RuIrPd (space group P3m1, trigonal), (11-20)-oriented surface, 5.4 Å thick
functional: DFT-LDA
density of states within about 0.2 eV of the Fermi level: 1.388 states/eV per atom

barium yttrium oxide (space group Fd-3m, cubic), neutral native yttrium interstitial, supercell size: 28 atoms
functional: HISS
remark: doubtful: the cell, or its vacuum, may be too small for this result
calculated widest gap near the Fermi level: 4.169 eV

Sc4AlN3 (space group P63/mmc, hexagonal), silicon atom occupying an aluminum lattice site, 25% Si substitution
functional: HSE12s
density of states within about 0.4 eV of the Fermi level: 0.171 states/eV per atom

Ti5WRu4 (space group P4/mmm), neutral Ti-on-W antisite, 40-atom cell, from the pure elements
functional: r2SCAN meta-GGA
formation energy: -0.18 eV

Cs2KCdF6 (space group C2/m, monoclinic), neutral cesium vacancy defect, supercell size: 30 atoms
functional: r2SCAN meta-GGA
remark: doubtful
density of states within about 0.4 eV of the Fermi level: 0.583 states/eV per atom

cubic Laves phase YbFe2 (space group Fd-3m)
functional: r2SCAN meta-GGA
lattice constant a: 7.303 Å
lab value: a = 7.239 Å (MgCu2 type (C15))

Cd4FeOTe2Se2 (space group C2, monoclinic)
functional: r2SCAN meta-GGA
formation energy: -0.60 eV/atom

InGa3Al2AsSb5 (space group P1, triclinic)
functional: DFT (PBEsol)
formation energy: -0.13 eV/atom

Pd3AuCu2Sn8 (space group Pm)
functional: PET-MAD-S 1.6 (machine-learned potential)
bulk modulus: 82 GPa

LaThPt4Si4 (space group C2/m, monoclinic), gallium atom occupying a silicon lattice site (site 2 of 2), 1-in-12 replacement
functional: MS-PBEl
density of states within about 0.4 eV of the Fermi level: 0.492 states/eV per atom

Ga6NP2As3 (space group C2, monoclinic), neutral antisite gallium on the arsenic sublattice (site 1 of 3), pure-element reservoirs, 36-atom supercell
functional: r2SCAN meta-GGA
remark: doubtful: it includes the strain energy of another functional's geometry
formation energy: 2.25 eV

BaCaMnCoO5 (space group I4/mmm, tetragonal)
functional: PET-OMat-S (machine-learned potential)
transverse speed of sound in a polycrystal: 2.380 km/s
elastic Debye temperature: 339.9 K

SrPd2InSi (space group P4/nmm, tetragonal), (100)-oriented surface, 4.3 Å thick
functional: r2SCAN meta-GGA
remark: doubtful
density of states within about 0.2 eV of the Fermi level: 0.362 states/eV per atom

niobium diboride (space group P-3m1, trigonal), vanadium atom occupying a niobium lattice site, 1-in-18 replacement
functional: DFT-LDA
density of states within about 0.4 eV of the Fermi level: 0.354 states/eV per atom

WSTe (space group F-43m, cubic)
functional: DFT-LDA
density of states within about 0.4 eV of the Fermi level: 0.664 states/eV per atom

glaserite-type K3ErV2O8 (space group P-3m1, trigonal), titanium atom occupying a vanadium lattice site, 25% Ti substitution
functional: DFT (PBEsol)
remark: doubtful
calculated widest gap near the Fermi level: 2.285 eV